Q: What does PBEsol+U give for LiMnVF6 (space group P4_2nm, no. 102)?
A: The optical permittivity ε_opt is 2.51, the lattice contribution to the static dielectric constant is 5.48, the real part of the refractive index is 1.58, the double refraction is 0.026, the reflectivity below the band gap is 0.051 and the α_e is 8.43 Å³ per formula unit.

Task: estimate the r²SCAN+U result for BiNi2InO6 (space group R3, no. 146).
Answer: root-mean-square displacement of Bi along one axis at 0 K 0.026 Å, root-mean-square displacement of Ni along one axis at 0 K 0.038 Å, root-mean-square displacement of In along one axis at 0 K 0.033 Å and root-mean-square displacement of O along one axis at 0 K 0.053 Å

Q: What does r²SCAN give for KNaZnP2O7 (space group P2_1/c, no. 14) (at 300 K)?
A: The frequency at 50% cumulative lattice thermal conductivity for 100 nm grains is 50 cm-1 and the frequency at 90% cumulative lattice thermal conductivity for 100 nm grains is 220 cm-1.

Task: estimate the r²SCAN+SOC result for hole-type charge carriers in Sr3P14 (space group P2_1/c, no. 14).
Answer: thermoelectric power at 900 K and a carrier density of 1e+18 cm⁻³ 793 μV/K, thermoelectric power at 900 K and a carrier density of 1e+19 cm⁻³ 595 μV/K, thermoelectric power at 900 K and a carrier density of 1e+20 cm⁻³ 397 μV/K and thermoelectric power at 900 K and a carrier density of 1e+21 cm⁻³ 200 μV/K